DFT results

[DFT (r2SCAN)] orthorhombic CaPtPdGa5 in Imm2, orthorhombic: theoretical electronic band gap = 0.00 eV
[r2SCAN+rVV10] cubic HfTiCr4 in F-43m, cubic, neutral Cr-on-Hf antisite defect (Cr(Hf)), 24-atom cell, μi = μi(pure element): defect formation energy = 1.62 eV
[DFT (r2SCAN)] NbMoSe4, neutral Nb vacancy (V(Nb)) in a sheet, 36 atoms/cell: workfunction = 5.38 eV
[hybrid DFT (HSE06)] Sc2NbZn in P4/mmm, (110) surface, 4.3 Å film (remark: doubtful: it includes the strain energy of another functional's geometry): γ_surf = 1.29 J/m^2
[DFT (PBEsol)] NiCuC4N4, neutral C-on-N antisite in a sheet, 20-atom cell: CBM depth below vacuum = 5.92 eV
[MACE-MPA-0 (machine-learned potential)] cubic YCu3O4 in Pm-3n, cubic, neutral Cu vacancy (V(Cu)), 32-atom cell, μi = μi(pure element): defect formation energy = 0.21 eV
[rev-vdW-DF2] L12 Pt3Ag in Pm-3m, Li substituting for Pt, 1 in 24 (remark: doubtful: it includes the strain energy of another functional's geometry): ΔE_sub = -0.89 eV
[hybrid DFT (HSE06)] LiNbO3-type MgTiO3, Br replacing O (Br(O)), 1 out of 24: lattice parameter a = 5.122 Å, c = 14.03 Å, average distance from the dopant site to its 4 nearest neighbors = 2.428 Å, lattice volume change on a per-atom basis = 5.633 %
[DFT-LDA] Cu8Al3 in C2/m, (100) surface, 8.0 Å film: workfunction = 4.71 eV
[r2SCAN+D3(BJ)] rhombohedral HfZrVS6 in R3, rhombohedral: ΔEf = -1.56 eV atom⁻¹
[DFT (PBEsol)] tetragonal BeCdO2 (110) surface in I-42d, tetragonal, t_film = 8.2 Å: ionization potential = 5.95 eV
[DFT (PBEsol)] Rb2NiSb2 in Cmcm: Voigt–Reuss–Hill shear modulus = 9.63 GPa, Young's modulus (Voigt–Reuss–Hill average) = 24.53 GPa, Poisson's ratio (Voigt–Reuss–Hill average) = 0.274, longitudinal wave velocity of the polycrystalline aggregate = 2.545 km/s, polycrystalline transverse sound velocity = 1.420 km/s, Debye temperature ΘD from the average sound velocity = 146.9 K
[PET-OMat-S (machine-learned potential)] NiCu8 in I4/mmm, (001) surface, 7.1 Å film: γ_surf = 1.70 J/m^2
[rev-vdW-DF2] monoclinic AuPS2 in Pm, monoclinic, two-dimensional structure, 3-layer slab (remark: doubtful): CBM depth below vacuum = 4.33 eV
[DFT (PBEsol)] tetragonal In4GaAs4Sb (100) surface in I-4m2, tetragonal, t_film = 8.6 Å: theoretical direct band gap = 0.584 eV
[DFT (PBEsol)] monoclinic MgV4O8 in Pm, monoclinic: DOS within ~0.4 eV of EF = 0.536 states/eV per atom, largest on-site spin moment = 1.315 Bohr magnetons
[DFT (r2SCAN)] TiNbSi in P31m, W substituting for Ti, 1 in 9: lattice parameter a = 6.812 Å, c = 3.537 Å, average distance from the dopant site to its 12 nearest neighbors = 2.827 Å, lattice volume change on a per-atom basis = -0.290 %
[PET-OMat-S (machine-learned potential)] orthorhombic Sc2S3 in Fddd, orthorhombic, vanadium replacing Sc (site 1 of 2), 1 out of 16: ΔE_sub = 2.91 eV
[r2SCAN-L] trigonal Ta2WMo5N8 in P3m1, trigonal: DOS within ~0.4 eV of EF = 0.367 states/eV per atom
[DFT (PBEsol)] Sc3Hf2ZrN6 in C2/m, (010) surface, 4.8 Å film: DOS within ~0.2 eV of EF = 0.489 states/eV per atom
[DFT (r2SCAN)] monoclinic In4Al3P2As5 in Cm, monoclinic, Sn replacing As (Sn(As)) (site 1 of 5), 1 out of 15: lattice parameter a = 7.200 Å, cell length b = 4.156 Å, c = 24.02 Å, average distance from the dopant site to its 4 nearest neighbors = 2.668 Å, lattice volume change on a per-atom basis = 1.268 %
[DFT (PBEsol)] trigonal ScZrSnC in P-3m1, trigonal, Lu replacing Sc (Lu(Sc)), 1 out of 8: DOS within ~0.4 eV of EF = 0.385 states/eV per atom
[HSE12s] hexagonal FrCoF3 in P63/mmc, hexagonal: theoretical largest eigenvalue gap in the neighborhood of the Fermi level = 5.420 eV, theoretical occupied-unoccupied gap = 5.420 eV, largest on-site spin moment = 2.792 Bohr magnetons
[GFN1-xTB (tight binding)] Ge3Si5 in P-4m2, Sn substituting for Si (next to 2 Ge and 2 Si), 1 in 20: theoretical largest eigenvalue gap in the neighborhood of the Fermi level = 0.291 eV, theoretical occupied-unoccupied gap = 0.291 eV